Simulation summary

| compound | system | method | shortest nonbonded Cl···H distance between adsorbate Cl and surface H [angstrom] | largest adsorption-induced change in Si-Cl bond length [angstrom] | largest adsorption-induced change in Si-H bond length [angstrom] |
|---|---|---|---|---|---|
| SiH2Cl2 adsorbed on H-terminated diamond(111) (one H per surface C) | coverage 1.14 per nm², intact | r²SCAN+rVV10 | 2.96 | 0.003 | 0.001 |